First-principles data

DFT-HSE06 gives AlRh2NiC in P4/mmm a lowest optical phonon at the zone centre (negative if imaginary) of 85.43 cm⁻¹.
rVV10 predicts that VS2 in R-3m (on the lattice of NbS2) has a lowest optical phonon at the zone centre (negative if imaginary) of -109.1 cm⁻¹.
DFT-PBEsol gives RbNa2BN2 in I4/mmm a lowest optical phonon at the zone centre (negative if imaginary) of 77.42 cm⁻¹, a mean electronic relative permittivity of 3.378, a long-wavelength refractive index (mean over directions) of 1.838 and a birefringence (extraordinary less ordinary index) of 0.135.
DFT-PBEsol gives monoclinic BaO3Sb in C2/m a lowest optical phonon at the zone centre (negative if imaginary) of 34.21 cm⁻¹.
DFT-HSE06 gives rhombohedral Hf2MnW3 in R-3m a lowest optical phonon at the zone centre (negative if imaginary) of 114.8 cm⁻¹.
DFT-PBEsol predicts that hexagonal AuCoO2 in P6_3/mmc has a lowest optical phonon at the zone centre (negative if imaginary) of 58.99 cm⁻¹.
PET-OMAD-S (machine-learned potential) gives MgZr3N in Pmmm (-3.6% uniaxial strain along [100]) a lowest optical phonon at the zone centre (negative if imaginary) of 133.4 cm⁻¹.
DFT-r2SCAN gives monoclinic AsNb4P3 in C2 (+1.5% biaxial (001) strain at constant perpendicular cell length) a lowest optical phonon at the zone centre (negative if imaginary) of 146.5 cm⁻¹.